Computed values

We ran LDA on 1T-TaSe2 in P-3m1 and found that its softest optical mode frequency at q = 0 (negative if unstable) is 159.9 1/cm.
When Ga1 In1 Sb2 in No. 156 ((0001)-plane biaxial strain: +1%) is calculated with CHGNet 0.3.0 (machine-learned potential), the softest optical mode frequency at q = 0 (negative if unstable) is 27.61 1/cm.
When β-tin Si (under uniaxial strain of +1.2% in the [110] direction) is calculated with r²SCAN, the softest optical mode frequency at q = 0 (negative if unstable) is 125.5 1/cm.
When Al1 Bi2 O6 Sc1 in No. 187 is calculated with LDA, the softest optical mode frequency at q = 0 (negative if unstable) is 52.83 1/cm.
When rhombohedral Sb in No. 166 (under uniaxial strain of +1% in the [112̄0] direction) is calculated with PBEsol, the softest optical mode frequency at q = 0 (negative if unstable) is 83.55 1/cm.
When Ge2 Mg1 N4 Sn1 in No. 8 is calculated with PET-MAD-S 1.6 (machine-learned potential), the softest optical mode frequency at q = 0 (negative if unstable) is -108.0 1/cm.
We ran MEAM (force field) on hcp Co in No. 194 ((0001)-plane biaxial strain: +0.8%) and found that its softest optical mode frequency at q = 0 (negative if unstable) is 159.0 1/cm.
When As2 Ga4 In1 P3 in No. 160 is calculated with PBEsol, the softest optical mode frequency at q = 0 (negative if unstable) is 42.85 1/cm.